Calculated properties

compound & system & method & new Mo-Ge bond length in the product [Å] \\
\hline
2×1-reconstructed Ge(100) with each dimer atom terminated by one H & reaction Ge-H* + MoO2Cl2 → Ge-MoO2Cl* + HCl (ligand exchange on a hydrogen-ended surface), 1.28 nm² simulation cell & r2SCAN+rVV10 & 2.57 \\